compound & system & theory & remark & enthalpy change of the reaction at 298 K [eV] \\
\hline
reaction Ru(cod)(CO)3(g) + 2 HCHO(g) → Ru(s) + 4 C2H2(g) + 5 CO(g) + 4 H2(g) & cod: 1,5-cyclooctadiene & CCSD(T) with measured sublimation enthalpies & - & 9.98 \\
reaction MoCp(CO)2(NO)(g) + 5/2 CH3OH(g) → Mo(s) + CpH(g) + 9/2 HCHO(g) + NO(g) & - & ωB97M(2) with measured sublimation enthalpies & the same calculation in ωB97M-V missed its lab check & 5.12 \\
reaction Rh(EtCp)(chd)(g) + 69/2 H2O2(g) → Rh(s) + 13 CO2(g) + 43 H2O(g) & chd: 1,3-cyclohexadiene & ωB97M(2) with measured sublimation enthalpies & the same calculation in ωB97M-V missed its lab check & -114.07 \\